With rev-vdW-DF2//r2SCAN+rVV10, we obtain for the reaction Si* + F* + HCl(g) → SiCl* + HF(g) at a top Si atom (originally bonded to 3 O and 1 F) on amorphous SiO2 with 4.1 F/nm² (lateral cell area of 1.45 nm²) (remark: not checked against measurements; one patch of a glass that a learned potential made) a reaction energy for uptake of the ligand of 0.52 eV.

With ωB97M-V//r2SCAN+rVV10, we obtain for the reaction AlI* + F* + HI(g) → AlI2* + HF(g) at a top Al atom (originally bonded to 3 F and 3 O) on fluorinated α-Al2O3(0001) with 10.2 F/nm² (on a reconstructed surface, cell area 1.37 nm²) (remark: not checked against measurements; a state may be metastable; the starting site has a lower form; the surface has many rebuilt forms, and lower ones may exist) a reaction energy for uptake of the ligand of 0.35 eV.

Calculations on the reaction Al(NMe2)* + F* + HNMe2(g) → Al(NMe2)2* + HF(g) at a top Al atom (originally bonded to 5 F) on non-crystalline AlF3 (lateral cell area of 1.39 nm²) with HSE06-D3(BJ)//r2SCAN+rVV10 (remark: not checked against measurements; one site of one small amorphous model) yield a reaction energy for uptake of the ligand of 0.60 eV.

Calculations on the reaction Hf(CH3COO)2* + F* + CH3COOH(g) → Hf(CH3COO)3* + HF(g) at a top Hf atom (originally bonded to already come out onto the surface, 6.3 Å from its site, and has 6 F) on fluorinated m-HfO2(-111) with 18.3 F/nm² (on a reconstructed surface, cell area 1.31 nm²) with HSE06-D3(BJ)//r2SCAN+rVV10 (remark: not checked against measurements; crowded by its periodic images; includes a rearrangement of the surface; the surface has many rebuilt forms, and lower ones may exist; the surface is metastable, as it has a lower form) yield a reaction energy for uptake of the ligand of -0.50 eV.

Calculations on the reaction Cd* + F* + CH4(g) → Cd(CH3)* + HF(g) at a top Cd atom (originally bonded to 7 F) on (111) surface of CdF2 (lateral cell area of 1.50 nm²) with ωB97M-V//r2SCAN+rVV10 (remark: not checked against measurements; a state may be metastable) yield a reaction energy for uptake of the ligand of 2.13 eV.

Calculations on the reaction Zr(OCH3)3* + F* + Si(CH3)3(OCH3)(g) → Zr(OCH3)4* + SiF(CH3)3(g) at a top Zr atom (originally bonded to 6 F) on β-ZrF4 (100) surface (lateral cell area of 1.54 nm²) with rev-vdW-DF2//r2SCAN+rVV10 (remark: not checked against measurements; a state may be metastable) yield a reaction energy for uptake of the ligand of 0.00 eV.

Calculations on the reaction Hf(py)* + pyridine(g) → Hf(py)2* (py = pyridine) at a top Hf atom (originally bonded to 6 F) on non-crystalline HfF4 (lateral cell area of 1.39 nm²) with HSE06-D3(BJ)//r2SCAN+rVV10 (remark: not checked against measurements; a state may be metastable; one site of one small amorphous model) yield a reaction energy for uptake of the ligand of -0.96 eV.

With rev-vdW-DF2//r2SCAN+rVV10, we obtain for the reaction Y* + F* + SiI4(g) → YI* + SiFI3(g) at a top Y atom (originally bonded to 8 F) on (010) surface of YF3 (lateral cell area of 1.66 nm²) (remark: not checked against measurements) a reaction energy for uptake of the ligand of -0.24 eV.

Calculations on the reaction Sn(CH3COO)* + CH3COOH(g) → Sn(CH3COO)2* + H* (on O) at a top Sn atom (originally bonded to 5 O) on clean rutile SnO2(110) surface (lateral cell area of 1.29 nm²) with rev-vdW-DF2//r2SCAN+rVV10 (remark: not checked against measurements; a state may be metastable; sensitive to the slab's thickness) yield a reaction energy for uptake of the ligand of -0.81 eV.

With r2SCAN+rVV10, we obtain for the reaction Sc* + F* + HCl(g) → ScCl* + HF(g) at a top Sc atom (originally bonded to 5 F) on fivefold site of ScF3(100) (lateral cell area of 1.62 nm²) (remark: not checked against measurements) a reaction energy for uptake of the ligand of 0.04 eV.

With RPBE//r2SCAN+rVV10, we obtain for the reaction Mg(CH3)* + Cl* + CH4(g) → Mg(CH3)2* + HCl(g) at a top Mg atom (originally bonded to 5 Cl) on (10-14) surface of MgCl2 (lateral cell area of 1.56 nm²) (remark: not checked against measurements) a reaction energy for uptake of the ligand of 2.81 eV.

With RPBE//r2SCAN+rVV10, we obtain for the reaction Al* + F* + SiCl4(g) → AlCl* + SiFCl3(g) at a top Al atom (originally bonded to 3 N and 3 F) on AlN(0001), with three F for every four top Al atoms (lateral cell area of 1.33 nm²) (remark: not checked against measurements; the polar slab has an unscreened field) a reaction energy for uptake of the ligand of -0.34 eV.

With r2SCAN+rVV10, we obtain for the reaction Mn(PMe3)* + PMe3(g) → Mn(PMe3)2* at a top Mn atom (originally bonded to 5 Cl) on (10-14) surface of MnCl2 (lateral cell area of 1.58 nm²) (remark: not checked against measurements; a state may be metastable) a reaction energy for uptake of the ligand of -0.62 eV.

With r2SCAN+rVV10, we obtain for the reaction Hf(CF3COO)* + CF3COOH(g) → Hf(CF3COO)2* + H* (on O) at a top Hf atom (originally bonded to 6 O) on bare (-111) surface of monoclinic HfO2 (lateral cell area of 1.31 nm²) (remark: not checked against measurements; a state may be metastable) a reaction energy for uptake of the ligand of -2.06 eV.

Calculations on the reaction MgH* + F* + H2(g) → MgH2* + HF(g) at a top Mg atom (originally bonded to 5 F) on (110) surface of MgF2 (lateral cell area of 1.58 nm²) with r2SCAN+rVV10 (remark: not checked against measurements; a state may be metastable) yield a reaction energy for uptake of the ligand of 2.63 eV.

With HSE06-D3(BJ)//r2SCAN+rVV10, we obtain for the reaction ZnCl2(py)* + pyridine(g) → ZnCl2(py)2* (py = pyridine) at a top Zn atom (originally bonded to 3 O) on bare wurtzite ZnO(10-10) (1.34 nm² cell) (remark: not checked against measurements; a state may be metastable) a reaction energy for uptake of the ligand of -1.01 eV.

With ωB97M-V//r2SCAN+rVV10, we obtain for the reaction Ti(tfac)* + Htfac(g) → Ti(tfac)2* + H* (on O) (tfac = trifluoroacetylacetonate) at a top Ti atom (originally bonded to 5 O) on bare rutile TiO2(110) (1.15 nm² cell) (remark: not checked against measurements; a state may be metastable; sensitive to the slab's thickness) a reaction energy for uptake of the ligand of -0.70 eV.

With RPBE//r2SCAN+rVV10, we obtain for the reaction Sr* + F* + H(Me2amd)(g) → Sr(Me2amd)* + HF(g) (Me2amd = N,N'-dimethylacetamidinate) at a top Sr atom (originally bonded to 7 F) on (111) surface of SrF2 (lateral cell area of 1.29 nm²) (remark: not checked against measurements) a reaction energy for uptake of the ligand of 2.01 eV.

Calculations on the reaction Li* + CH3CN(g) → Li(CH3CN)* at a top Li atom (originally bonded to 5 F) on (100) surface of LiF (lateral cell area of 1.18 nm²) with HSE06-D3(BJ)//r2SCAN+rVV10 (remark: not checked against measurements) yield a reaction energy for uptake of the ligand of -0.41 eV.

With ωB97M-V//r2SCAN+rVV10, we obtain for the reaction Ni* + en(g) → Ni(en)* (en = ethylenediamine) at a top Ni atom (originally bonded to 5 Cl) on (10-14) surface of NiCl2 (lateral cell area of 1.44 nm²) (remark: not checked against measurements) a reaction energy for uptake of the ligand of -2.23 eV.

With RPBE//r2SCAN+rVV10, we obtain for the reaction Zr(C2H5)2* + F* + C2H6(g) → Zr(C2H5)3* + HF(g) at the added Zr atom (originally bonded to 6 F) on β-ZrF4(100) with one extra ZrF4 unit (lateral cell area of 1.54 nm²) (remark: not checked against measurements) a reaction energy for uptake of the ligand of 2.38 eV.

With rev-vdW-DF2//r2SCAN+rVV10, we obtain for the reaction Sn* + F* + SiCl4(g) → SnCl* + SiFCl3(g) at a top Sn atom (originally bonded to 6 F) on SnF4(001) (1.65 nm² cell) (remark: not checked against measurements) a reaction energy for uptake of the ligand of -0.81 eV.

With HSE06-D3(BJ)//r2SCAN+rVV10, we obtain for the reaction Zr* + F* + Hacac(g) → Zr(acac)* + HF(g) at a top Zr atom (originally bonded to already come out onto the surface, 6.4 Å from its site, and has 6 F) on fluorinated m-ZrO2(-111) with 18.0 F/nm² (on a reconstructed surface, cell area 1.33 nm²) (remark: not checked against measurements; includes a rearrangement of the surface; the surface has many rebuilt forms, and lower ones may exist; the surface is metastable, as it has a lower form) a reaction energy for uptake of the ligand of -1.02 eV.

With RPBE//r2SCAN+rVV10, we obtain for the reaction NiCl* + F* + HCl(g) → NiCl2* + HF(g) at a top Ni atom (originally bonded to 5 F) on (110) surface of NiF2 (lateral cell area of 1.20 nm²) (remark: not checked against measurements; a state may be metastable) a reaction energy for uptake of the ligand of 0.15 eV.

Calculations on the reaction Al* + CO(g) → Al(CO)* at a top Al atom (originally bonded to 4 F and 2 O) on non-crystalline AlOF (on a reconstructed surface, cell area 1.39 nm²) with RPBE//r2SCAN+rVV10 (remark: not checked against measurements; a state may be metastable; one site of one small amorphous model) yield a reaction energy for uptake of the ligand of 0.51 eV.

With r2SCAN+rVV10, we obtain for the reaction Zn* + F* + HI(g) → ZnI* + HF(g) at a top Zn atom (originally bonded to 5 F) on (110) surface of ZnF2 (lateral cell area of 1.65 nm²) (remark: not checked against measurements) a reaction energy for uptake of the ligand of -0.47 eV.

With RPBE//r2SCAN+rVV10, we obtain for the reaction Ga* + PMe3(g) → Ga(PMe3)* at a top Ga atom (originally bonded to 5 F) on fivefold site of GaF3(01-12) (lateral cell area of 2.01 nm²) (remark: not checked against measurements) a reaction energy for uptake of the ligand of -1.23 eV.

Calculations on the reaction CuCl2* + N2H4(g) → CuCl2(N2H4)* at the added Cu atom (originally bonded to 3 Cu) on Cu(111) surface with an adatom (lateral cell area of 1.37 nm²) with rev-vdW-DF2//r2SCAN+rVV10 (remark: not checked against measurements) yield a reaction energy for uptake of the ligand of -1.09 eV.

With ωB97M-V//r2SCAN+rVV10, we obtain for the reaction InCl2* + F* + SiCl4(g) → InCl3* + SiFCl3(g) at a top In atom (originally bonded to 3 O and 3 F) on fluorinated bixbyite In2O3(111), with 3.4 F per nm² (1.78 nm² cell) (remark: not checked against measurements; a state may be metastable) a reaction energy for uptake of the ligand of -0.85 eV.

Calculations on the reaction In* + F* + CH3OH(g) → In(OCH3)* + HF(g) at a top In atom (originally bonded to 6 F) on InF3(01-12) (1.17 nm² cell) with r2SCAN+rVV10 (remark: not checked against measurements) yield a reaction energy for uptake of the ligand of 0.14 eV.